First-principles data

| Compound | Symmetry | System | Method | True stress at 15% elongation [GPa] | True stress at 17.5% elongation [GPa] |
|---|---|---|---|---|---|
| W | Im-3m | ordered alloy with Ca on 1 of 16 W sites, neutral W15Ca cell of symmetry Pm-3m, in tension along [100], other stresses relaxed | r2SCAN | 27.7 | 26.8 |